Computed values

Q: What does r2SCAN give for LiMnNiSn (F-43m)?
A: The theoretical density is 6.98 g/cm³, the decomposition energy ΔE_d (compound minus competing phases) is -3 meV/atom, the E_coh is 3.48 eV per atom and the N(E_F) is 0.25 per eV per atom.

Task: estimate the r2SCAN+rVV10 result for GaC2H6TeCl (P1).
Answer: cell volume per atom 14.4 Å^3/atom

Task: estimate the HSE06 with spin-orbit coupling where it matters, at 300 K result for CaAl2Si2-type As2BaMg2.
Answer: density of states effective mass of holes calculated with the HSE06 hybrid functional 0.61 mₑ

Task: estimate the r2SCAN result for the (100) surface of Pt2GaO6 (P42/mnm).
Answer: specific surface energy 1.87 J m-2

Task: estimate the HSE06 result for HfO5SiSr (C2/c).
Answer: calculated lowest direct bandgap 6.56 eV

Q: What does r2SCAN give for Al2NbTa (I4/mmm)?
A: The cell volume per atom is 16.6 Å^3/atom.

Task: estimate the r2SCAN+U result for AcCu7O32W8 (C2).
Answer: ΔE_f -1.88 eV per atom

Q: What does r2SCAN give for N3NaW2 (P63/mmc)?
A: The total magnetic moment per atom is 0.00 μB/atom.